Within r2SCAN, TiAg3F9 (Cc) is found to have a shortest Ti–F bond length of 1.83 angstrom and a shortest Ag–F bond length of 2.05 angstrom.